formula & symmetry & case & theory & remark & result \\
\hline
SbSiTe3 & R-3 & electron carriers & HSE06+SOC & - & Seebeck coefficient α for a doping density of 1e+18/cm³ at 900 K -370 uV/K; Seebeck coefficient α for a doping density of 1e+19/cm³ at 900 K -332 uV/K; Seebeck coefficient α for a doping density of 1e+20/cm³ at 900 K -199 uV/K; Seebeck coefficient α for a doping density of 1e+21/cm³ at 900 K -88 uV/K \\
K2PdF6 & P-3m1 & electrons & HSE06+SOC & - & Seebeck coefficient α for a doping density of 1e+18/cm³ at 900 K -846 uV/K; Seebeck coefficient α for a doping density of 1e+19/cm³ at 900 K -648 uV/K; Seebeck coefficient α for a doping density of 1e+20/cm³ at 900 K -449 uV/K; Seebeck coefficient α for a doping density of 1e+21/cm³ at 900 K -249 uV/K \\
As$_{3}$Mg$_{2}$Sr$_{2}$ & C2/m & valence-band holes & HSE06+SOC & - & Seebeck coefficient α for a doping density of 1e+18/cm³ at 900 K 534 uV/K; Seebeck coefficient α for a doping density of 1e+19/cm³ at 900 K 414 uV/K; Seebeck coefficient α for a doping density of 1e+20/cm³ at 900 K 219 uV/K; Seebeck coefficient α for a doping density of 1e+21/cm³ at 900 K 44 uV/K \\
K$_{5}$Te$_{3}$ & I4/m & n-type conduction & r²SCAN+SOC & The undoped crystal's own electrons and holes change the coefficient by 10 μV/K or more up to 10¹⁸ per cm³ at 300 K, up to 10¹⁹ at 600 K and up to 10²⁰ at 900 K, and the second set's often at heavier doping and lower temperature too. Those values hang on the gap, and on giving electrons and holes the same relaxation time. r2SCAN usually makes a gap too narrow. HSE06 gives these bands a gap of 0.75 eV & Seebeck coefficient α for a doping density of 1e+18/cm³ at 900 K -210 uV/K; Seebeck coefficient α for a doping density of 1e+19/cm³ at 900 K -207 uV/K; Seebeck coefficient α for a doping density of 1e+20/cm³ at 900 K -166 uV/K \\